When Cu on Zn's site next to interstitial H in wurtzite ZnO (P63mc) (charge +1, Cs symmetry, local vibrational mode: the 4th highest of 4, mostly of atoms other than the defect's H, in a phonon gap) is calculated with r²SCAN (remark: its lab check passed, but had no case like this), the isotope shift of the harmonic wavenumber (D in place of the defect's H) is -10.8 cm-1, the harmonic H/D wavenumber ratio (D in place of the defect's H) is 1.033 and the isotope shift of the harmonic wavenumber (¹⁸O in place of ¹⁶O at an O 0.97 Å from the defect's H) is -14.0 cm-1.

When B on Si's site next to Zn on Si's site in diamond cubic Si (Fd-3m) (charge -1, C3v symmetry, local vibrational mode: the only one, 2-fold degenerate) is calculated with r²SCAN, the isotope shift of the harmonic wavenumber (¹⁰B in place of ¹¹B at the defect's B) is 26.3 cm-1.

When the H–Li complex ($\mathrm{H_{i}}$–$\mathrm{Li_{Ga}}$) in β-Ga$_2$O$_3$ (C2/m) (charge -1, at a 4-fold site of Ga, Cs symmetry, local vibrational mode: the 2nd highest of 2, a bend or wag of H across its bond to O) is calculated with r²SCAN (remark: may lie within the host's longitudinal optical band), the isotope shift of the harmonic wavenumber (⁶Li in place of ⁷Li at the defect's Li) is 4.2 cm-1.

We ran r²SCAN on the O–C complex ($\mathrm{O_{i}}$–$\mathrm{C_{i}}$) in 4H-SiC (P6$_3$mc) (4H polytype, charge 0, C1 symmetry, local vibrational mode: the 6th highest of 6, in a phonon gap) (remark: its lab check passed, but had no case like this) and found that its isotope shift of the harmonic wavenumber (³⁰Si in place of ²⁸Si at a Si 1.72 Å from the defect's C) is -4.0 cm-1.

We ran r²SCAN on the C–C complex ($\mathrm{C_{O}}$–$\mathrm{C_{O}}$) in baddeleyite (ZrO$_2$) (charge +4, at a 3-fold site of O, C1 symmetry, local vibrational mode: the 3rd highest of 3) (remark: its lab check passed, but had no case like this) and found that its isotope shift of the harmonic wavenumber (¹³C in place of ¹²C at both of the defect's C) is -15.4 cm-1.

We ran r²SCAN on N on O's site next to a vacancy of In in InGaZnO4 (P2/m) (Ga and Zn ordered in rows, charge +4, C1 symmetry, local vibrational mode: the 3rd highest of 5, mainly a stretch of O-N) (remark: its lab check passed, but had no case like this; the structure may be metastable in r2SCAN) and found that its isotope shift of the harmonic wavenumber (¹⁵N in place of ¹⁴N at the defect's N) is -5.7 cm-1.

When C on O's site next to Ca on Hf's site in monoclinic HfO2 (P21/c) (charge -1, at a 3-fold site of O, C1 symmetry, local vibrational mode: the only one) is calculated with r²SCAN (remark: its lab check passed, but had no case like this), the isotope shift of the harmonic wavenumber (¹³C in place of ¹²C at the defect's C) is -25.0 cm-1 and the isotope shift of the harmonic wavenumber (¹⁸O in place of ¹⁶O at an O 1.48 Å from the defect's C) is -9.4 cm-1.

When B on Ga's site next to a vacancy of Ga in zinc-blende GaAs (F-43m) (charge -3, Cs symmetry, local vibrational mode: the 3rd highest of 3) is calculated with r²SCAN, the isotope shift of the harmonic wavenumber (¹⁰B in place of ¹¹B at the defect's B) is 20.4 cm-1.

We ran r²SCAN on an O interstitial ($\mathrm{O_{i}}$) in GaN (charge 0, Cs symmetry, local vibrational mode: the 3rd highest of 3, in a phonon gap) (remark: its lab check passed, but had no case like this) and found that its isotope shift of the harmonic wavenumber (¹⁸O in place of ¹⁶O at the defect's O) is -7.5 cm-1 and its isotope shift of the harmonic wavenumber (¹⁵N in place of ¹⁴N at an N 1.46 Å from the defect's O) is -5.8 cm-1.

When a Si atom occupying an Y lattice site ($\mathrm{Si_{Y}}$) in cubic Y$_2$O$_3$ (Ia-3) (charge +1, C2 symmetry, local vibrational mode: the 3rd highest of 4) is calculated with r²SCAN (remark: its lab check passed, but had no case like this), the isotope shift of the harmonic wavenumber (³⁰Si in place of ²⁸Si at the defect's Si) is -10.5 cm-1.

We ran r²SCAN on the Sr–C complex ($\mathrm{Sr_{Hf}}$–$\mathrm{C_{O}}$) in ZrHfO$_4$ (Pc) (polar orthorhombic phase, Hf and Zr in alternate (001) planes, charge +4, at a 3-fold site of O, C1 symmetry, local vibrational mode: the 4th highest of 5) (remark: its lab check passed, but had no case like this; the structure changed as it relaxed) and found that its isotope shift of the harmonic wavenumber (¹³C in place of ¹²C at the defect's C) is -22.8 cm-1.

We ran r²SCAN on the vacancy–Si complex ($\mathrm{V_{O}}$–$\mathrm{Si_{Hf}}$) in zircon-type HfSiO$_4$ (charge +2, Cs symmetry, local vibrational mode: the 5th highest of 5, mostly of atoms other than the defect's Si, in a phonon gap) (remark: its lab check passed, but had no case like this; may lie within the host's longitudinal optical band) and found that its isotope shift of the harmonic wavenumber (³⁰Si in place of ²⁸Si at the defect's Si) is -1.4 cm-1.

We ran r²SCAN on a C interstitial ($\mathrm{C_{i}}$) in α-quartz SiO$_2$ (charge 0, C1 symmetry, local vibrational mode: the 2nd highest of 2, an asymmetric Si-C-Si stretch, in a phonon gap) (remark: its lab check passed, but had no case like this) and found that its isotope shift of the harmonic wavenumber (¹³C in place of ¹²C at the defect's C) is -28.4 cm-1.

We ran r²SCAN on the H–F complex ($\mathrm{H_{i}}$–$\mathrm{F_{O}}$) in theta-Al$_2$O$_3$ (charge 0, at a 3-fold site of O, C1 symmetry, local vibrational mode: the highest of 3, mainly a stretch of Al-H) (remark: rough, as the stretch pulls hard on its neighbours) and found that its isotope shift of the harmonic wavenumber (D in place of the defect's H) is -568.7 cm-1 and its harmonic H/D wavenumber ratio (D in place of the defect's H) is 1.396.

We ran r²SCAN on a H interstitial ($\mathrm{H_{i}}$) in diamond (C) (charge +1, C1 but nearly C2 symmetry, local vibrational mode: the highest of 2, an asymmetric C-H-C stretch) (remark: rough, as the stretch pulls hard on its neighbours) and found that its isotope shift of the harmonic wavenumber (D in place of the defect's H) is -866.8 cm-1 and its harmonic H/D wavenumber ratio (D in place of the defect's H) is 1.391.

When N on O's site next to interstitial H in bixbyite In2O3 (Ia-3) (charge 0, C1 symmetry, local vibrational mode: the 2nd highest of 4, a bend or wag of H across its bond to N) is calculated with r²SCAN, the isotope shift of the harmonic wavenumber (D in place of the defect's H) is -288.2 cm-1 and the harmonic H/D wavenumber ratio (D in place of the defect's H) is 1.398.